Q: What does r²SCAN ΔSCF give for a metal with a share of the trapped electrons at interstitial H (charge -1; with two electrons trapped on metals) in indium zinc oxide (amorphous, 1 In per 3 Zn) (remark: not checked against measurements; a learned potential made the glass; most sites may ionize in a larger cell; most sites include a lasting rearrangement of the glass; most sites are probably less stable than at charge +1)?
A: The 1-sigma scatter of the In 3d core-electron binding energy shift (ΔCEBE) across 25 sites where the atom concerned is indium is 0.19 eV.

Task: estimate the HSE06 ΔSCF on r²SCAN geometries result for a metal with a share of the trapped electrons at an O vacancy holding one H (charge -1; with two electrons trapped on metals) in amorphous form of In2O3 (remark: not checked against measurements; a learned potential made the glass; most sites may ionize in a larger cell; some sites aren't minima in HSE06; some sites include a lasting rearrangement of the glass; most sites are probably less stable than at charge +1).
Answer: 1-sigma scatter of the In 3d core-electron binding energy shift (ΔCEBE) across 17 sites where the atom concerned is indium 0.25 eV